crystal  space group  system  theory  theoretical E_g [eV]
Mg3BN3  P4/mmm  +1.5% [001] uniaxial strain, lateral dimensions fixed  GW (G0W0 from HSE06)  2.2